{"formula": "beta-Si3N4", "sg": "P6_3/m", "case": "titanium at an interstitial site, charge 0, spin 1, about Ci symmetry, nucleus: N with 3 Si at 1.73 to 1.74 Å, 3.29 Å from the atom with the most spin, mean of 2 alike", "xc": "r2SCAN on HSE06 geometries", "remark": "this charge is never the stable one", "quadrupole coupling eQVzz/h of ¹⁴N [MHz]": -2.29, "net spin on the atom (in its Voronoi cell) [electrons]": 0.031}
{"formula": "GaAs", "case": "ruthenium at an interstitial site, in its lowest form at each charge", "xc": "hybrid DFT (HSE06)", "relaxation volume (charge 0) [Å³]": 8.7, "slope of the formation energy with tensile biaxial strain in the (001) plane (charge 0) [meV/%]": -45, "slope of the formation energy with tensile strain under uniaxial stress along [110] (charge 0) [meV/%]": -22}
{"formula": "gas-phase silylation reaction ScBr3 + SiH4 → Sc(SiH3)Br2 + HBr", "xc": "ωB97X-D3(BJ)", "reaction entropy at 298 K and 1 bar [J/(mol K)]": 28.5, "zero-point contribution to the reaction enthalpy [kJ/mol]": -6.7}
{"formula": "reaction Ru(MeCp)2* → Ru(cyclo[C(CH2)CHCHCHCH])(MeCp)* + H* on Ru(0001)", "xc": "optB88-vdW//rev-vdW-DF2", "remark": "this method puts whole depositions too far uphill", "reaction energy (each species adsorbed separately) [eV]": -1.80}
{"formula": "single La impurity in carbon-doped silicon oxide (SiCOH) with 25% CH2 bridging", "case": "charge +3, Fermi level at mid-gap, mean over cells' lowest sites", "xc": "DFT (r2SCAN)", "remark": "not checked against measurements; the glass is a bond-switching model", "solution energy (against bulk La) [eV]": 2.03, "solution energy (against a free La atom) [eV]": -1.90}
{"formula": "amorphous HfO2 with 6.7 F per nm²", "case": "reaction SiMe3(NMe2) → SiMe3* + NMe2* (SiMe3(NMe2) = (dimethylamino)trimethylsilane), 1.19 nm² cell", "xc": "optB88-vdW//r2SCAN+rVV10", "remark": "not checked against measurements; one patch of a glass that a learned potential made; the slab has a lower form", "reaction energy (from the separated reactants to the adsorbed products) [eV]": -1.23}
{"formula": "H–Ge(100)(2×1) with one Ge–H bond per dimer atom", "case": "band of the antisymmetric C-H stretch of CH3 bonded to N (6 modes per cell) at the reacting site after the step Ge-H* + Hf(NEtMe)4 → Ge-Hf(NEtMe)3* + HNEtMe, 1.3 nm² cell", "xc": "r2SCAN+rVV10", "remark": "the product may have lower forms", "mean length of the stretching bonds [Å]": 1.101, "Cartesian force constant between the bond's two atoms (along the bond) [eV/Å²]": 27.6}
{"formula": "the reaction cyclo[C(CH2CH3)CH2CH2CHCH]* → EtCpH* + H* on Co/Si-terminated CoSi2(110)", "case": "EtCpH: 1-ethylcyclopentadiene", "xc": "RPBE//rev-vdW-DF2", "remark": "not checked against measurements", "reaction energy (each species adsorbed separately) [eV]": 0.43}
{"formula": "Al3Ti", "sg": "I4/mmm", "case": "randomly placed Al vacancies, D022 structure, 6.2 per 100 lattice sites, or 8% of the Al sites", "xc": "DFT-PBEsol", "typical distance from Ti to the nearest Ti [Å]": 3.78, "typical distance from Ti to the nearest Al [Å]": 2.68, "typical distance from Al to the nearest Al [Å]": 2.69}
{"formula": "amorphous oxide with a metal composition of In:Ga:Zn = 10:1:1", "case": "In atom (bonded to 5 O; 2.62 Å from the defect) at interstitial H (charge +1; as a hydroxyl; nearest metals In at 2.6 Å, In at 2.6 Å, In at 3.0 Å, In at 3.1 Å and In at 3.2 Å)", "xc": "DFT (r2SCAN)", "remark": "not checked against measurements; a learned potential made the glass; includes a lasting rearrangement of the glass; without the cell's charged background, about 0.2 eV higher per unit of positive charge; with the core hole its sign may differ", "initial-state In 1s binding-energy shift (relative to its element's mean in the defect-free film) [eV]": -0.20, "initial-state In 1s binding-energy shift (relative to the same atom without the defect) [eV]": -0.16}
{"formula": "gas-phase reaction SiF(CH3)3 → SiF(CH3)2 + CH3", "xc": "rev-vdW-DF2//PBE0-D3(BJ)", "remark": "not checked against measurements", "reaction enthalpy at 298 K [kJ/mol]": 378.1}
{"formula": "Co at the Σ19(331)[1-10] STGB in fcc Cu", "case": "one solute atom per 1.11 nm²", "xc": "DFT (r2SCAN)", "remark": "not checked against measurements", "free-surface segregation energy from a substitutional site in bulk Cu (negative if bound) (solute at its most stable site on either fracture surface) [eV]": -0.01}
{"formula": "dissociative electron capture by gaseous CH2Br2 to give CHBr2⁻ and atomic hydrogen", "xc": "r2SCAN-D4//ωB97X-D3(BJ)", "remark": "not checked against measurements", "thermochemical threshold energy at 0 K [eV]": 2.33}
{"formula": "gas-phase reaction Ir(C2H4)2Cp → Ir(C2H4)2 + Cp", "xc": "a collision-limit estimate on PBE0-D3(BJ) with Lindemann falloff", "remark": "not checked against measurements", "log10 of an upper bound on the rate constant in s⁻¹ (300 °C, in 100 Pa of N2)": -12.2}
{"formula": "intermediate minimum on the potential energy surface for the gas-phase ligand exchange TiBr4 + Al(CH3)2Cl → TiBr3Cl + Al(CH3)2Br", "case": "singlet, with both the old and the new bonds", "xc": "ωB97X-D3(BJ)", "entropy at 298 K and 1 bar relative to the separated reactants [J/(mol K)]": -161.3, "total Hirshfeld charge on the first reactant's atoms [e]": 0.02}
{"formula": "product complex of the gas-phase reaction RuCp2 + SiH(OSiH3)3 → RuHCp + Si(OSiH3)3(cyclo[CHCHCHCHCH])", "case": "singlet; second reactant: a molecular model of a hydride; surface modeled: silica", "xc": "ωB97X-D3(BJ)", "Si-C distance (bond that the reaction forms) [Å]": 1.86, "Si-C Mayer bond order (bond that the reaction forms)": 1.05}
{"formula": "(001)-oriented monoclinic ZrO2 on amorphous SiO2", "case": "O atom (bonded to 3 Zr at 2.05 to 2.10 Å; 5.9 Å into the monoclinic ZrO2 from the interface) in a stack", "xc": "HSE06 ΔSCF", "remark": "atoms' shifts narrowly missed their lab check; one small model of the interface", "core-level O 1s binding-energy shift (relative to the mean line inside the monoclinic ZrO2) [eV]": -0.08}
{"formula": "intermediate minimum on the potential energy surface for the gas-phase ligand exchange BBr3 + AlH3 → BHBr2 + AlH2Br", "case": "singlet, with both the old and the new bonds", "xc": "ωB97M-V//ωB97X-D3(BJ)", "remark": "not checked against measurements", "enthalpy at 298 K relative to the separated reactants [kJ/mol]": -111.5}
{"formula": "melt-quenched amorphous InGaZnO4 (quench rate 3 K/ps)", "case": "O atom (bonded to 1 In, 1 Ga and 1 Zn; 2.86 Å from the defect) at an O vacancy (charge 0; the missing O was bonded to 3 In; nearest metals In at 1.9 Å, In at 2.0 Å, In at 2.1 Å, Zn at 2.9 Å and Ga at 3.4 Å)", "xc": "LAK on r2SCAN geometries", "remark": "such values missed their lab check; a learned potential made the glass", "quadrupole coupling C_Q of ¹⁷O [MHz]": 4.40}
{"formula": "gaseous AlCpH", "case": "name: (cyclopentadienyl)hydridoaluminium", "xc": "ωB97M-V without VV10//ωB97X-D3(BJ)", "remark": "not checked against measurements", "mean static electronic polarizability [Å³]": 13.6}
{"formula": "reaction [Co(NH3)5(H2O)]³⁺ ⇌ [Co(NH3)5(OH)]²⁺ + H⁺ in aqueous solution", "xc": "r2SCAN-D4/SMD//B3LYP-D4 with no outer waters and a literature proton hydration energy", "remark": "the same calculation in ωB97M-V/SMD missed its lab check; the method's mean absolute error on like measurements is 4.0 log units", "pKa at 25 °C": 2.4}
{"formula": "amorphous SiO2 with 4.1 OH per nm²", "case": "reaction RuCpEt(CO)2 → Ru(C5H5)Et(CO)* + CO (RuCpEt(CO)2 = dicarbonyl(cyclopentadienyl)(ethyl)ruthenium), 1.45 nm² cell", "xc": "rev-vdW-DF2//r2SCAN+rVV10", "remark": "not checked against measurements; one patch of a glass that a learned potential made; the slab has a lower form", "reaction energy (from the separated reactants to the adsorbed products) [eV]": 1.24, "reaction energy (from the separated reactants to the separated products) [eV]": 1.49, "reaction energy (from the separated reactants to the separated products, with the surface annealed) [eV]": 1.39, "desorption energy of the gaseous product [eV]": 0.25}
{"formula": "F⁻ attack on a Si(OSiH3)2(OCH3)-OSiH3 cluster representing SiO2 with Si–O bond rupture in aqueous medium", "case": "3 further explicit waters, etchant at 1 mol/L, associative path", "xc": "PBE0-D3(BJ)/SMD//B3LYP-D4", "remark": "this method missed its lab check", "Gibbs energy of the reactant complex relative to the separated reactants (25 °C) [kJ/mol]": 39.7, "Gibbs energy of the intermediate relative to the separated reactants (adduct, 25 °C) [kJ/mol]": 32.6, "Gibbs energy of the second transition state relative to the separated reactants (Si-O breaks, 25 °C) [kJ/mol]": 88.2, "Gibbs energy of the product complex relative to the separated reactants (25 °C) [kJ/mol]": 36.3}
{"formula": "the gas-phase reaction AlMe2(dmp) → AlMe2 + dmp", "case": "dmp: 3-dimethylaminopropyl", "xc": "PBE0-D3(BJ)", "remark": "not checked against measurements", "bond dissociation enthalpy at 298 K [kJ/mol]": 411.9, "reaction entropy at 298 K and 1 bar [J/(mol K)]": 224}
{"formula": "S/NiAl(110) with 13.0 S atoms nm⁻² adsorbed on the originally clean surface", "case": "0.92 nm² cell", "xc": "r2SCAN+rVV10", "remark": "a rebuilt layer, which a real surface needn't reach; from a provisional projection", "mean ICOHP of the intact back bonds to Al before the modification (surface Ni bonded to 2 S of the added atoms) [eV]": -1.52, "mean ICOHP of the intact back bonds to Al after the modification (surface Ni bonded to 2 S of the added atoms) [eV]": -1.35}
{"formula": "gas-phase dissociative ionization e⁻ + Si(OH)3(OMe) → Si(OH)2(OMe) + OH⁺ + 2 e⁻", "xc": "ωB97M-V//ωB97X-D3(BJ)", "remark": "not checked against measurements", "thermochemical threshold energy at 0 K [eV]": 18.89}
{"formula": "S substituting for Al at the Σ5 (310)[001] symmetric tilt grain boundary in CsCl-type RuAl", "case": "3.55 solute atoms per nm²", "xc": "PBEsol + Landauer transport", "remark": "the same calculation in r2SCAN missed its lab check on pure metals' clean boundaries; may not be converged", "specific resistance added to the clean boundary's [fΩ m²]": 0.080, "specific resistance [fΩ m²]": 2.33, "mean electron reflection probability [%]": 75.4, "Landauer conductance per area [×10¹⁵ S/m²]": 0.3238}
{"formula": "oxidative addition reaction CuCl + CH4 → CuH(CH3)Cl in the gas phase", "xc": "ωB97X-D3(BJ)", "remark": "a species has a lower, rearranged form", "C-H distance (broken bond, in the product) [Å]": 3.35, "C-H Mayer bond order (broken bond, in the product)": 0.00, "Cu-C distance (new bond in the product) [Å]": 2.09, "Cu-C Mayer bond order (new bond in the product)": 0.57, "Cu-H distance (new bond in the product) [Å]": 1.53, "Cu-H Mayer bond order (new bond in the product)": 0.77}
{"formula": "an isolated pair of neutral Ca and Cs atoms", "case": "lowest electronic state found, relative to the separate atoms", "xc": "scalar-relativistic PBE0", "remark": "not checked against measurements", "interaction energy (0.25 Å apart) [eV]": 11135.7, "interaction energy (0.3 Å apart) [eV]": 7191.9, "interaction energy (0.35 Å apart) [eV]": 4860.6, "interaction energy (0.4 Å apart) [eV]": 3426.1, "interaction energy (0.45 Å apart) [eV]": 2499.7, "interaction energy (0.5 Å apart) [eV]": 1865.1}
{"formula": "the first intermediate in the aqueous cleavage of the Si-N bond of Si(OH)3-NH2 (a cluster model of silicon nitride) by water (helped by NH3)", "case": "3 further explicit waters, etchant at 1 mol/L, associative path; at this point: adduct", "xc": "ωB97M-V/SMD//B3LYP-D4", "Si-N Wiberg bond order (bond to the leaving group)": 0.37, "intrinsic atomic orbital charge on the central Si [e]": 1.83, "intrinsic atomic orbital charge on the leaving N [e]": -0.76}
{"formula": "defect complex of an oxygen vacancy and an added nitrogen atom near the a-SiO2/a-InGaZnO4 heterointerface", "case": "0.3 Å into the amorphous SiO2 from interface 1", "xc": "hybrid DFT (HSE06)", "remark": "one site in one model; a nearby site is lower; a lower state of another sort isn't counted; the passivant doesn't stay bonded at the defect; includes a wider rearrangement of the stack; an unsure charge correction; its depth differs with its charge; not checked against measurements", "binding energy (positive if bound) relative to a free N atom (Fermi level at the VBM of amorphous InGaZnO4) [eV]": 5.95}
{"formula": "gas-phase reaction NbF4(NHMe) → NbF4 + NHMe", "xc": "PBE0-D3(BJ)", "Nb-N distance to the leaving ligand in the reactant [Å]": 1.931, "total Wiberg-Mayer bond order to the leaving ligand": 1.14, "relaxed force constant of the bond that breaks [N/m]": 397, "Bader charge on the leaving ligand in the reactant [e]": -0.36, "electronic dissociation energy to unrelaxed fragments [kJ/mol]": 384}